Computed values

HfCoSi [Cmcm] | DFT-r2SCAN | quadrupole coupling size (Co): 32.4 MHz | highest NQR line (Co): 6.89 MHz | field gradient Vzz (Si): 1.67 ×10²¹ V/m² | field gradient's asymmetry (Si): 0.57
AlCuNiLa [R3m] | DFT-r2SCAN | states at the Fermi level per eV per atom of its element (La 5d): 0.94 | states at the Fermi level per eV per atom of its element (La 4f): 0.079 | states at the Fermi level per eV per atom of its element (Ni 3d): 0.54 | states at the Fermi level per eV per atom of its element (Cu 3d): 0.12 | states at the Fermi level per eV per atom of its element (Al 3p): 0.60
C<sub>26</sub>H<sub>28</sub>CdN<sub>4</sub>O<sub>8</sub> [P-1] | r2SCAN+rVV10 | nearest neighbours (N–Cd): 2.28 Å
Th3CmO8 [R-3m] | DFT-r2SCAN | unscreened plasma energy of free electrons: 1.07 eV | least unscreened plasma energy over polarisations: 0.02 eV | lowest plasmon: 0.59 eV | width of clear window above plasmon: 0.74 eV | sunlight absorbed by an opaque piece: 85 % | daylight through a 10 nm film: 87 %
AlZn<sub>3</sub>Sr<sub>2</sub>Si<sub>4</sub> [P-4m2] | DFT-r2SCAN | resistivity times mean free path along worst axis: 202 ×10⁻¹⁶ Ω m²
Rb2LiLuF6 [Fm-3m] | DFT-HSE06 | calculated band gap: 9.21 eV
Rh<sub>2</sub>Zr [Pnma] | DFT-r2SCAN | shear modulus: 57.6 GPa | Young's modulus: 158 GPa | Poisson ratio: 0.37 | density: 10.2 g/cm³ | hydrostatic bulk modulus: 203 GPa | universal anisotropy index: 0.27
Y2MnTe4 [Fd-3m] | r2SCAN+rVV10 | energy of formation: -1.34 eV per atom